At the r²SCAN level, a (11-23)-oriented C14 Os2Zr surface shows a surface energy of 2.90 J/m2. At the r2SCANh level, B3 AlSb shows a computed least direct gap of 2.52 eV, a density of 4.22 g/cm³ and an energy above competing phases of -307 meV/atom. Measurements on AlSb (F-43m) find a smallest direct gap of 2.22 eV (zincblende) and a density of 4.26 g/cm³ (cubic, 298 K). At the r²SCAN level, MgCaBaP2 (space group Cmc21, no. 36) shows an electronic permittivity by r2SCAN of 7.41. According to r²SCAN, a neutral missing Cu atom (V_{Cu}) in Au2CuLa4As8 (space group P1, no. 1) (at the Cu-rich extreme) has a defect formation energy of 0.64 eV. At the r²SCAN level, a H interstitial (H_{i}) in PdCa2 (space group P-62m, no. 189) shows a binding energy of one added H atom of 0.48 eV, a volume that one added H atom takes up of 2.3 Å³ and a change of the cell's net moment with one H atom added of 0.00 μB. At the r2SCAN+rVV10 level, Zr2Sc2KC3Cl2 (space group R-3m, no. 166) shows a shear modulus of 71 GPa and a Young's modulus of 174 GPa. According to r2SCAN+rVV10, a (100)-oriented In7GdSe19S surface (space group P21, no. 4) has a surface energy of 0.28 J/m2. At the r²SCAN level, Rh6La7 (space group P63/m, no. 176) shows a volume of 26.8 Å³/atom.